Task: estimate the DFT-LDA result for MnGeO$_4$ [Cmmm, no. 65] (remark: not the ground state).
Answer: enthalpy of formation -2.02 eV per atom

Task: estimate the DFT-LDA result for Hf$_3$TiO$_8$ [Cmmm, no. 65].
Answer: enthalpy of formation -3.79 eV per atom

Q: What does MACE-MPA-0 (machine-learned potential) give for CaMgOS [R3m, no. 160]?
A: The enthalpy of formation is -2.18 eV per atom.

Task: estimate the PET-OMat-S (machine-learned potential) result for Si$_3$SnC$_2$ [P321, no. 150].
Answer: enthalpy of formation 0.32 eV per atom

Q: What does PW91 give for LuBi$_2$ [Cmce, no. 64]?
A: The enthalpy of formation is -0.40 eV per atom.

Q: What does PET-MAD-S 1.6 (machine-learned potential) give for WSiC$_2$ [P-4m2, no. 115]?
A: The enthalpy of formation is 0.36 eV per atom.

Q: What does WC give for Pb$_2$TeS [Imma, no. 74]?
A: The enthalpy of formation is -0.30 eV per atom.

Task: estimate the DFT-LDA result for EuCuP [P63/mmc].
Answer: enthalpy of formation -1.01 eV per atom

Task: estimate the GGA-PBEsol result for KYHf$_2$Te$_6$ [Amm2, no. 38].
Answer: enthalpy of formation -0.72 eV per atom

Q: What does PET-MAD-S 1.6 (machine-learned potential) give for MoGa$_2$B$_2$ [Imm2, no. 44]?
A: The enthalpy of formation is 0.16 eV per atom.

Task: estimate the PBE+U result for Eu2Ni12As4P3 [P-6].
Answer: enthalpy of formation -0.54 eV per atom

Q: What does GGA-PBEsol give for SnTi$_3$Se$_8$ [P-4, no. 81]?
A: The enthalpy of formation is -0.66 eV per atom.